Computed values

| Formula | Case | Method | Remark | Result |
|---|---|---|---|---|
| amorphous InZnO_x (In/Zn = 1/3) | O atom (bonded to 4 Zn; 3.55 Å from the defect) at an O vacancy (charge 0; the missing O was bonded to 4 Zn; nearest metals Zn at 1.6 Å, Zn at 1.8 Å, Zn at 1.9 Å, Zn at 2.1 Å and Zn at 3.5 Å) | DFT-r2SCAN | not checked against measurements; a learned potential made the glass; with the core hole its sign may differ | initial-state chemical shift of the O 1s binding energy from its mean in the defect-free film 0.33 eV; initial-state contribution to the O 1s binding energy shift, referenced to the same atom with no defect present 0.09 eV |
| (2×1) Si(100) with one chlorine atom chemisorbed on each atom of the surface dimers | etch step (*Si)2(*SiCl)SiCl + HCl(g) → (*Si)(*SiCl)SiCl2 + *SiH (HCl breaking the Si-Si back bond; doped with As; As in place of a subsurface Si, two bonds from the site), 1.18 nm² cell | HSE06-D3(BJ)//r2SCAN+rVV10 | r2SCAN+rVV10 missed its lab check on barriers; a lower path may exist; a state is metallic, and so sensitive to the k-mesh; for very heavy doping, and the dopant's effect is uncertain by about 0.1 eV; its electronic state is in doubt; other bonds change too | activation energy from the adsorbed state 1.73 eV; energy of the transition state with respect to the infinitely separated reactants 1.57 eV; energy barrier for the reverse reaction, starting from an intermediate 1.08 eV; ΔE‡_overall (maximum of Ej − Ei with state j after state i) 1.73 eV |
| interstitial N at the coincidence interface of Al3Sc(111) with N-terminated wurtzite AlN(000-1) | one solute atom per 1.16 nm², matched at 4:13 surface cells, rotated by 13.9°, AlN strained by 3.2% and 3.2% | RPBE | the same calculation in r2SCAN missed its lab check; an idealized interface, with no sites tried inside the AlN; the fracture surfaces are metastable; the conductor would break within itself first | Δ(2γ_int) per solute atom in the Rice-Wang model, solute on the Al₃Sc fracture surface (negative = embrittling) 0.31 eV |
| the reaction Ru(Me-amd)2(CO)2* → Ru(Me-amd)2(CO)* + CO* on Ru(0001) precovered with 23.9 B per nm² | 1.59 nm² cell, Me-amd: N,N'-dimethylacetamidinate | rev-vdW-DF2 | the barrier may be too high, as the path starts above the reactants' lowest state; the surface itself rearranges; the search may have missed a lower arrangement of the layer | d(Ru–C) at the transition state for the bond being cleaved 3.11 angstrom; magnitude of the imaginary frequency at the transition state in the rigid-slab approximation 41 cm-1; Bader charge on the adsorbate in the transition state (net) -2.99 e; change in forward activation energy on including zero-point energy -0.05 eV |